DFT-r2SCAN predicts that Sn on Si's site near Si on Co's site in cobalt disilicide [Fm-3m] has a distance from the Sn defect atom to the nearest Si site of the perfect lattice of 0.04 Å.